BaPdV2O8 in P-3 / r²SCAN / root-mean-square displacement of Ba along one axis at 0 K 0.042 Å / root-mean-square displacement of Pd along one axis at 0 K 0.031 Å / root-mean-square displacement of V along one axis at 0 K 0.039 Å / root-mean-square displacement of O along one axis at 0 K 0.062 Å
GeSb2Se4 in R3m / r²SCAN+rVV10 / root-mean-square displacement of Ge along one axis at 0 K 0.049 Å / root-mean-square displacement of Sb along one axis at 0 K 0.044 Å / root-mean-square displacement of Se along one axis at 0 K 0.047 Å
KNa2BO3 in Pmmn / r²SCAN / root-mean-square displacement of K along one axis at 0 K 0.063 Å / root-mean-square displacement of Na along one axis at 0 K 0.062 Å / root-mean-square displacement of B along one axis at 0 K 0.056 Å / root-mean-square displacement of O along one axis at 0 K 0.066 Å
Ba2NiUO6 in Fm-3m / r²SCAN+U / root-mean-square displacement of Ba along one axis at 0 K 0.037 Å / root-mean-square displacement of Ni along one axis at 0 K 0.039 Å / root-mean-square displacement of U along one axis at 0 K 0.025 Å / root-mean-square displacement of O along one axis at 0 K 0.063 Å
Cs6InAs3 in P21/m / r²SCAN+rVV10 / root-mean-square displacement of Cs along one axis at 0 K 0.052 Å / root-mean-square displacement of In along one axis at 0 K 0.043 Å / root-mean-square displacement of As along one axis at 0 K 0.054 Å
NaAgPbBr4 in Imma / r²SCAN+rVV10 / root-mean-square displacement of Na along one axis at 0 K 0.078 Å / root-mean-square displacement of Ag along one axis at 0 K 0.060 Å / root-mean-square displacement of Pb along one axis at 0 K 0.047 Å / root-mean-square displacement of Br along one axis at 0 K 0.058 Å
Ho2O2Se in P-3m1 / r²SCAN / root-mean-square displacement of Ho along one axis at 0 K 0.030 Å / root-mean-square displacement of O along one axis at 0 K 0.053 Å / root-mean-square displacement of Se along one axis at 0 K 0.038 Å
Na2Cu2Si4O11 in P-1 / r²SCAN / root-mean-square displacement of Na along one axis at 0 K 0.069 Å / root-mean-square displacement of Cu along one axis at 0 K 0.041 Å / root-mean-square displacement of Si along one axis at 0 K 0.042 Å / root-mean-square displacement of O along one axis at 0 K 0.060 Å